## Zr2Ni2GaBi (I-42d)
r2SCAN + spin-orbit coupling results
remark: The undoped crystal's own electrons and holes change the coefficient by 10 μV/K or more up to 10¹⁹ per cm³ at 600 K and up to 10²⁰ at 900 K, and the second set's often at heavier doping and lower temperature too. Those values, of which some even have their sign reversed, hang on the gap, and on giving electrons and holes the same relaxation time. HSE06 gives these bands a gap of 0.60 eV
S (undoped, τ ∝ 1/DOS, 300 K): -819 uV/K
S (undoped, τ ∝ 1/DOS, 600 K): -432 uV/K
S (undoped, τ ∝ 1/DOS, 900 K): -331 uV/K

## MgIn2GeN4 (I-42m), hole transport
HSE06 + spin-orbit coupling results
Seebeck coefficient (1e+18 cm⁻³ doping, 600 K): 717 uV/K
Seebeck coefficient (1e+19 cm⁻³ doping, 600 K): 519 uV/K
Seebeck coefficient (1e+20 cm⁻³ doping, 600 K): 327 uV/K
Seebeck coefficient (1e+21 cm⁻³ doping, 600 K): 168 uV/K

## mercuric molybdate (C2/c), hole transport
r2SCAN + spin-orbit coupling results
Seebeck coefficient (1e+18 cm⁻³ doping, 300 K): 634 uV/K
Seebeck coefficient (1e+19 cm⁻³ doping, 300 K): 436 uV/K
Seebeck coefficient (1e+20 cm⁻³ doping, 300 K): 245 uV/K
Seebeck coefficient (1e+21 cm⁻³ doping, 300 K): 94 uV/K

## CuAu2InO6 (C2/c)
r2SCAN + spin-orbit coupling results
remark: The undoped crystal's own electrons and holes change the coefficient by 10 μV/K or more up to 10¹⁹ per cm³ at 600 K and up to 10²⁰ at 900 K, and the second set's often at heavier doping and lower temperature too. Those values, of which some even have their sign reversed, hang on the gap, and on giving electrons and holes the same relaxation time. r2SCAN usually makes a gap too narrow. HSE06 gives these bands a gap of 1.81 eV; The holes are so heavy that they may hop rather than move in bands, which the calculation assumes
intrinsic Seebeck coefficient at 600 K: -283 uV/K
intrinsic Seebeck coefficient at 900 K: -156 uV/K

## Sr3Te4O11 (P-1), n-type carriers
HSE06 + spin-orbit coupling results
Seebeck coefficient (1e+18 cm⁻³ doping, 600 K): -667 uV/K
Seebeck coefficient (1e+19 cm⁻³ doping, 600 K): -469 uV/K
Seebeck coefficient (1e+20 cm⁻³ doping, 600 K): -270 uV/K
Seebeck coefficient (1e+21 cm⁻³ doping, 600 K): -67 uV/K

## Li8N2Se (I41md)
r2SCAN meta-GGA results
peak electromechanical coupling k² of the shear thickness mode: 6.0 %
maximum e31,f of a clamped film: 0.64 C/m²
maximum piezoelectric energy-harvesting figure of merit (FOM): 2.4 GPa

## Rb2NaFeF6 (Fm-3m)
r2SCAN+U results
remark: without LO-TO splitting
highest phonon wavenumber at q = 0 (without LO–TO splitting): 523 1/cm

## HoH3 (P-3c1), holes
r2SCAN + spin-orbit coupling results
remark: The undoped crystal's own electrons and holes change the coefficient by 10 μV/K or more up to 10¹⁹ per cm³ at 300 K, up to 10¹⁹ at 600 K and up to 10²⁰ at 900 K, and the second set's often at heavier doping and lower temperature too. Those values hang on the gap, and on giving electrons and holes the same relaxation time. r2SCAN usually makes a gap too narrow. In the DFT code and without spin-orbit coupling, HSE06 gives these bands a gap of 0.18 eV
Seebeck coefficient (1e+18 cm⁻³ doping, 600 K): 15 uV/K
Seebeck coefficient (1e+19 cm⁻³ doping, 600 K): 38 uV/K
Seebeck coefficient (1e+20 cm⁻³ doping, 600 K): 85 uV/K

## La2MgHfO6 (P21/c)
r2SCAN meta-GGA results
cohesive energy per atom with spin-orbit coupling (SOC): 6.88 eV/atom

## β-gallium monoselenide (P63/mmc)
r2SCAN+rVV10 results
per-axis rms displacement of Ga atoms from equilibrium at 0 K: 0.045 angstrom
per-axis rms displacement of Se atoms from equilibrium at 0 K: 0.043 angstrom

## barium ferroniobate (Fm-3m), at a temperature of 300 K
r2SCAN+U results
lattice heat conductivity: 6.1 W m⁻¹ K⁻¹
κL (isotopically pure): 6.1 W m⁻¹ K⁻¹
κL at 100 nm grain size: 4.6 W m⁻¹ K⁻¹
lattice thermal diffusivity αL: 2.4 mm²/s
constant-volume heat capacity: 2.55 MJ/(m³ K)
heat-capacity-weighted anharmonic linewidth (% of frequency): 2.5

## C14H10CdN6S2 (P-1), n-type carriers
r2SCAN + spin-orbit coupling results
Seebeck coefficient (1e+18 cm⁻³ doping, 300 K): -664 uV/K
Seebeck coefficient (1e+19 cm⁻³ doping, 300 K): -465 uV/K
Seebeck coefficient (1e+20 cm⁻³ doping, 300 K): -268 uV/K
Seebeck coefficient (1e+21 cm⁻³ doping, 300 K): -74 uV/K

## AgIr(SO4)2 (C2/m)
r2SCAN meta-GGA results
theoretical min. direct gap (incl. SOC): 2.19 eV

## Ca5P3F (P63/mcm), n-type carriers
r2SCAN + spin-orbit coupling results
remark: The undoped crystal's own electrons and holes change the coefficient by 10 μV/K or more up to 10¹⁸ per cm³ at 900 K, and the second set's often at heavier doping and lower temperature too. Those values hang on the gap, and on giving electrons and holes the same relaxation time. r2SCAN usually makes a gap too narrow. HSE06 gives these bands a gap of 1.33 eV
highest power factor normalised by the relaxation time at 300 K: 13 ×10¹⁰ W/(m K² s)
highest power factor normalised by the relaxation time at 600 K: 25 ×10¹⁰ W/(m K² s)
highest power factor normalised by the relaxation time at 900 K: 40 ×10¹⁰ W/(m K² s)

## FeAl(BO3)2 (R-3)
r2SCAN+U and HSE06 results
frequency of the highest polar LO mode: 1418 1/cm

## dialuminum tritelluride (Cc)
r2SCAN and r2SCAN+rVV10 results
ε_inf: 7.29
ε_ionic: 2.36
index of refraction: 2.70
Δn: 0.052
normal-incidence reflectivity from ε∞: 0.211
clamped-ion polarisability: 25.6 Å³ per formula unit